Computed values

| Formula | Symmetry | Functional | Remark | Result |
|---|---|---|---|---|
| RbNaTiO3 | No. 63 | HSE06 | - | maximum zone-centre vibrational frequency of the computational cell 827.6 cm^-1 |
| ordered Ba0.5Ca0.5LiZn | No. 164 | PET-MAD-S 1.6 (machine-learned potential) | without LO-TO splitting | highest optical phonon frequency at Γ 314 cm^-1 |